Simulation summary

We ran r2SCAN+U on MnV(PO4)2(OH)2 (space group P-1) and found that its magnetic polarization J is 0.28 T.
We ran r²SCAN on Pu2H2TeSe (space group P-3m1) and found that its magnetic polarization J is 1.01 T and its spin polarization of the density of states at the Fermi level is 100 %.
When Ru4CuGa5 (space group P4/mmm) is calculated with r²SCAN, the magnetic polarization J is 0.029 T and the spin polarization of the density of states at the Fermi level is -15 %.
When BaLa4Mn5O15 (space group C2/m) is calculated with r2SCAN+U, the magnetic polarization J is 0.74 T and the spin polarization of the density of states at the Fermi level is 100 %.
When ScNi4Pt (space group F-43m) is calculated with r²SCAN, the magnetic polarization J is 0.29 T and the spin polarization of the density of states at the Fermi level is -66 %.
When V7Ru5 (space group Cmmm) is calculated with r²SCAN, the magnetic polarization J is 0.15 T and the spin polarization of the density of states at the Fermi level is 64 %.
When CoNi2PdN (space group P4/mmm) is calculated with r²SCAN, the magnetic polarization J is 0.72 T and the spin polarization of the density of states at the Fermi level is -73 %.
When C7H5CuN3O2 (space group Pnma) is calculated with r2SCAN+rVV10, the magnetic polarization J is 0.063 T.
We ran r2SCAN+rVV10 on LaPu2I6 (space group C2/m) and found that its magnetic polarization J is 0.40 T and its spin polarization of the density of states at the Fermi level is 86 %.
We ran r2SCAN+rVV10 on Tl3PaV2Te6 (space group C2/m) and found that its magnetic polarization J is 0.19 T.
We ran r2SCAN+U on K3Ba2PuO6 (space group C2/m) and found that its magnetic polarization J is 0.15 T.
We ran r2SCAN+U on CoO2 (space group Pbcn) and found that its magnetic polarization J is 0.46 T and its spin polarization of the density of states at the Fermi level is -100 %.
We ran r2SCAN+U on UTiF6 (space group Immm) and found that its magnetic polarization J is 0.29 T.
When SrCuRuO6 (space group C2) is calculated with r²SCAN, the magnetic polarization J is 0.097 T.
When Rb2LiPuBr6 (space group P21/c) is calculated with r2SCAN+U, the magnetic polarization J is 0.17 T.
We ran r²SCAN on V4CrMn (space group P4/mmm) and found that its magnetic polarization J is 0.065 T and its spin polarization of the density of states at the Fermi level is -22 %.